DFT results

When isolated Sb atom on a suspended pristine GaSe monolayer (at the saddle point for penetration through the sheet) is calculated with r2SCAN+rVV10, the distance of the atom from the monolayer mid-plane is 0.61 Å, the Bader charge on the Sb atom is -0.34 e, the Hirshfeld spin moment of Sb is 0.23 Bohr magnetons, the total magnetisation is 1 Bohr magnetons, the minimum Sb–Ga distance is 2.52 Å and the E_def of the sheet is 4.95 eV.

When isolated lead atom on a free-standing hexagonal BN monolayer with a quadruple vacancy, formed by removing one B atom and the three atoms bonded to it (where the adatom comes to rest) is calculated with r2SCAN+rVV10 (remark: this method missed its lab check), the distance of the atom from the monolayer mid-plane is 1.90 Å.